| Crystal | Space group | Functional | Computed energy gap, corrected for any spin-orbit coupling, minus the depth of the self-trapped electron state below the CBM [eV] |
|---|---|---|---|
| NaBiTi2O6 | R3, no. 146 | derived from HSE06, and from the study of self-trapping (r²SCAN, with the carrier's self-interaction removed), with any spin-orbit correction | 2.94 |
| double perovskite Ba2ZnWO6 | - | derived from HSE06, and from the study of self-trapping (r²SCAN, with the carrier's self-interaction removed), with any spin-orbit correction | 3.14 |
| Zr3SiO8 | I-42m | derived from HSE06, and from the study of self-trapping (r²SCAN, with the carrier's self-interaction removed), with any spin-orbit correction | 4.27 |
| double perovskite Sr2YNbO6 | - | derived from HSE06, and from the study of self-trapping (r²SCAN, with the carrier's self-interaction removed), with any spin-orbit correction | 3.68 |
| ordered SrZr0.75Ti0.25O3 | P-1, no. 2 | derived from HSE06, and from the study of self-trapping (r²SCAN, with the carrier's self-interaction removed), with any spin-orbit correction | 3.25 |
| Pb3TiO5 | P2_1, no. 4 | derived from HSE06, and from the study of self-trapping (r²SCAN, with the carrier's self-interaction removed), with any spin-orbit correction | 2.36 |
| Ba4Nb2O9 | P321, no. 150 | derived from HSE06, and from the study of self-trapping (r²SCAN, with the carrier's self-interaction removed), with any spin-orbit correction | 3.53 |
| Ca4Zr3TiO12 | P-1 | derived from HSE06, and from the study of self-trapping (r²SCAN, with the carrier's self-interaction removed), with any spin-orbit correction | 3.33 |
| Ti2Sn3O10 | Cmm2, no. 35 | derived from HSE06, and from the study of self-trapping (r²SCAN, with the carrier's self-interaction removed), with any spin-orbit correction | 2.52 |
| TaBO4 | I41/amd | derived from HSE06, and from the study of self-trapping (r²SCAN, with the carrier's self-interaction removed), with any spin-orbit correction | 4.38 |
| Y2MoO6 | C2/c | derived from HSE06, and from the study of self-trapping (r²SCAN, with the carrier's self-interaction removed), with any spin-orbit correction | 1.97 |
| Sr2GaTaO6 | I4/m | derived from HSE06, and from the study of self-trapping (r²SCAN, with the carrier's self-interaction removed), with any spin-orbit correction | 4.06 |
| Pb2TeO5 | C2/c, no. 15 | derived from HSE06, and from the study of self-trapping (r²SCAN, with the carrier's self-interaction removed), with any spin-orbit correction | 1.74 |
| Ca3Zr2O7 | Cmc2_1, no. 36 | derived from HSE06, and from the study of self-trapping (r²SCAN, with the carrier's self-interaction removed), with any spin-orbit correction | 4.73 |
| RbMoSbO6 | Ima2, no. 46 | derived from HSE06, and from the study of self-trapping (r²SCAN, with the carrier's self-interaction removed), with any spin-orbit correction | 2.41 |
| monoclinic ZrO2 | - | derived from HSE06, and from the study of self-trapping (r²SCAN, with the carrier's self-interaction removed), with any spin-orbit correction | 4.53 |